{"compound": "MoSi2", "space_group": "I4/mmm", "system": "(001) cleavage through a layer of interstitial H, C11b structure, 2.44 H per nm² or 1 per 4 primitive cells of the plane, neutral cell, cut between atomic planes 1.33 Å apart, with Si outermost on both sides", "method": "r2SCAN+rVV10 on r2SCAN geometries", "remark": "not checked against measurements", "change in relaxed cleavage energy per hydrogen atom (energy of segregation from the crystal to the cleaved surface, negative means embrittlement) [eV]": -1.87, "change in relaxed work of separation ΔW_sep/W_sep,0 relative to the pure crystal [%]": -13.4, "relaxed W_sep (total for the two surfaces) [J m⁻²]": 4.74}